Computed values

amorphous InGaZnO4 of low density (4.75 g/cm³), O atom (bonded to 1 In, 1 Ga and 1 Zn; 3.42 Å from the defect) at interstitial H (charge -1; as H on metal; nearest metals Zn at 1.7 Å, In at 1.9 Å, In at 3.4 Å, Zn at 3.5 Å and Ga at 3.5 Å)
functional: LAK on r2SCAN geometries
remark: such values missed their lab check; a learned potential made the glass; usually not the lowest form at this charge; includes a lasting rearrangement of the glass
¹⁷O quadrupole coupling constant (C_Q): 4.33 MHz

amorphous oxide with a metal composition of In:Ga:Zn = 2:1:1, O atom (of a hydroxyl; neighbours In at 2.13 Å (which has 6 O), In at 2.18 Å (6 O), In at 2.51 Å (5 O); H at 1.004 Å; 1.0 Å from the defect) at interstitial H (charge -1; as a hydroxyl; nearest metals In at 2.8 Å, In at 2.8 Å, In at 2.9 Å, In at 3.0 Å and In at 3.1 Å)
functional: LAK on r2SCAN geometries
remark: such values missed their lab check; a learned potential made the glass; it may ionize in a larger cell; metals trap two of the electrons, and in HSE06 such forms are almost never as stable as charge +1; includes a lasting rearrangement of the glass
¹⁷O quadrupole coupling constant (C_Q): -4.40 MHz
electric field gradient asymmetry parameter: 0.54

amorphous oxide with a metal composition of In:Ga:Zn = 1:2:1, O atom (bonded to 2 In, 1 Ga and 1 Zn at 1.90 to 2.20 Å), undefected host, quenched structure no. 4
functional: LAK on r2SCAN geometries
remark: such values missed their lab check; a learned potential made the glass
¹⁷O quadrupole coupling constant (C_Q): -1.36 MHz

indium zinc oxide (amorphous, 5 In per 1 Zn), O atom (bonded to 3 In; 3.70 Å from the defect) at an O vacancy (charge 0; the missing O was bonded to 3 In and 1 Zn; nearest metals In at 1.8 Å, Zn at 2.4 Å, In at 2.6 Å, In at 2.7 Å and In at 3.0 Å)
functional: HSE06 on r2SCAN geometries
remark: such values missed their lab check; a learned potential made the glass; it may ionize in a larger cell
¹⁷O quadrupole coupling constant (C_Q): 6.03 MHz

amorphous In-Zn oxide (In:Zn = 1:3), O atom (bonded to 4 Zn; 3.63 Å from the defect) at an O vacancy (charge +2; the missing O was bonded to 1 In and 3 Zn; nearest metals Zn at 1.9 Å, In at 2.6 Å, Zn at 2.7 Å, Zn at 2.7 Å and Zn at 3.1 Å)
functional: HSE06 on r2SCAN geometries
remark: such values missed their lab check; a learned potential made the glass
¹⁷O quadrupole coupling constant (C_Q): -2.38 MHz

amorphous form of In₂O₃, O atom (bonded to 4 In; 3.88 Å from the defect) (the higher in coupling of 2 such) at interstitial H (charge -1; as a hydroxyl; nearest metals In at 2.6 Å, In at 2.7 Å, In at 2.8 Å, In at 2.9 Å and In at 3.0 Å)
functional: LAK on r2SCAN geometries
remark: such values missed their lab check; a learned potential made the glass; metals trap two of the electrons, and in HSE06 such forms are almost never as stable as charge +1; includes a lasting rearrangement of the glass
¹⁷O quadrupole coupling constant (C_Q): -1.86 MHz

amorphous In-Ga-Zn oxide (In:Ga:Zn = 3:2:1), O atom (bonded to 1 In, 1 Ga and 1 Zn at 1.84 to 2.11 Å), defect-free, quenched sample 1
functional: r2SCAN
remark: such values missed their lab check; a learned potential made the glass
¹⁷O quadrupole coupling constant (C_Q): 4.28 MHz
electric field gradient asymmetry parameter: 0.56

amorphous oxide with a metal composition of In:Ga:Zn = 2:1:3, O atom (bonded to 1 In, 1 Ga and 2 Zn at 1.89 to 2.52 Å), undefected host, quenched structure no. 1
functional: LAK on r2SCAN geometries
remark: such values missed their lab check; a learned potential made the glass; the sign means little, as η is near 1
¹⁷O quadrupole coupling constant (C_Q): 3.31 MHz

amorphous oxide with a metal composition of In:Ga:Zn = 4:2:3, O atom (bonded to 1 In and 2 Ga; 2.52 Å from the defect) at an O vacancy holding two H (charge 0; as two H on metals; the missing O was bonded to 2 In and 2 Ga; nearest metals Ga at 1.7 Å, Ga at 2.2 Å, In at 2.4 Å, In at 2.4 Å and Zn at 3.6 Å)
functional: LAK on r2SCAN geometries
remark: such values missed their lab check; a learned potential made the glass; the sign means little, as η is near 1
¹⁷O quadrupole coupling constant (C_Q): 4.05 MHz

amorphous oxide with a metal composition of In:Ga:Zn = 1:3:2, O atom (bonded to 1 In and 2 Ga at 1.84 to 2.19 Å), undefected host, quenched structure no. 5
functional: HSE06 on r2SCAN geometries
remark: such values missed their lab check; a learned potential made the glass
¹⁷O quadrupole coupling constant (C_Q): 4.53 MHz

amorphous oxide with a metal composition of In:Ga:Zn = 1:1:4, O atom (bonded to 2 In and 2 Zn; to 2 In and 1 Zn without the defect; 2.41 Å from the defect) at interstitial H (charge -1; as a hydroxyl; nearest metals Zn at 2.5 Å, In at 2.5 Å, Zn at 2.6 Å, Zn at 2.6 Å and In at 2.7 Å)
functional: LAK on r2SCAN geometries
remark: such values missed their lab check; a learned potential made the glass; it may ionize in a larger cell; metals trap two of the electrons, and in HSE06 such forms are almost never as stable as charge +1; includes a lasting rearrangement of the glass; the sign means little, as η is near 1
¹⁷O quadrupole coupling constant (C_Q): 1.63 MHz

amorphous oxide with a metal composition of In:Ga:Zn = 5:1:3, O atom (bonded to 3 In; 3.41 Å from the defect) at an O vacancy (charge 0; the missing O was bonded to 4 In; nearest metals In at 1.8 Å, In at 2.2 Å, In at 2.3 Å, In at 2.5 Å and In at 3.7 Å)
functional: r2SCAN
remark: such values missed their lab check; a learned potential made the glass
¹⁷O quadrupole coupling constant (C_Q): 6.11 MHz
electric field gradient asymmetry parameter: 0.40